Calculated properties

Task: estimate the LAK on r²SCAN+rVV10 geometries result for γ-InSe (R3m) with As on 3.12% of the Se sites (5.3×10²⁰ cm⁻³) (bulk layered crystal, periodic array of neutral dopants, site beside 3 In (in its layer's lower half, along z), at the undoped r2SCAN+rVV10 lattice, site symmetry 3m, no spin-orbit coupling) (remark: not checked against measurements).
Answer: theoretical host bandgap before doping 1.150 eV

Task: estimate the HISS result for Sn substituting for In, with F added, near the a-HfO2/a-In2O3 interface (3.0 Å into the amorphous In2O3 from interface 1) (remark: one site in one model; includes a wider rearrangement of the stack; not checked against measurements).
Answer: ΔE_pass relative to F2 molecules, EF at mid-gap of a-In2O3 (negative = exothermic) -1.79 eV and ΔE of the reaction defect + HF → passivated defect + 1/2 H2 at EF = midgap of amorphous In2O3 (ΔE < 0 exothermic) 1.25 eV

Q: What does PBEsol ΔSCF on r²SCAN+rVV10 geometries give for an O atom (bonded to C and Al, and to Ga of the surface) of intact adsorbed AlMe2(OiPr) on bare GaAs(110) surface (coverage 0.74 per nm²) (remark: its lab check passed, but had no case like this)?
A: The O 1s core-level binding energy (CLBE, from the surface's pre-adsorption vacuum level, aligned to one measured peak) is 536.66 eV.

Task: estimate the PBEsol on rescaled r²SCAN geometries result for B trapped at a vacancy of Si in tantalum disilicide [P6_222] (remark: not checked against measurements).
Answer: log10 of the vacancy-to-host-atom ratio at which half of the boron is trapped at 100 °C -33.3, log10 of the vacancy-to-host-atom ratio at which half of the boron is trapped at 400 °C -19.0 and log10 of the vacancy-to-host-atom ratio at which half of the boron is trapped at 800 °C -12.5